Simulation summary

At the r2SCAN meta-GGA level, Ce_La in SrLaRh5As2 (P4/mmm) (substitution level 1/4) shows a ΔE_sub of -0.90 eV.